Calculated properties

MnCdSe2 [C2/m, no. 12]
functional: optB88-vdW
net magnetic moment: 0.00 μB/atom

calcite-type FeCO3, on the lattice of MnCO3
functional: DFT-PBE
net magnetic moment: 0.00 μB/atom

NbFeCa2O6 [P4/mmm, no. 123]
functional: HSE03
net magnetic moment: 0.50 μB/atom

CoLa2BaO5 [P4/mbm, no. 127]
functional: PBE+U
net magnetic moment: 0.00 μB/atom

GaAg4Mn2Si [R-3m, no. 166]
functional: DFT-PBE
net magnetic moment: 1.01 μB/atom

MnNi [Amm2, no. 38], at 10 GPa
functional: DFT-PBEsol
net magnetic moment: 0.00 μB/atom

RhFe3 [R-3m, no. 166]
functional: DFT (LDA)
net magnetic moment: 1.99 μB/atom
experimental value: Fe0.75Rh0.25 (alloy): saturation moment per atom = 2.39 μB (0 K)

Ti2NiCo3 [Amm2, no. 38], on the lattice of Co3NiIn2
functional: DFT-PBE
net magnetic moment: 0.37 μB/atom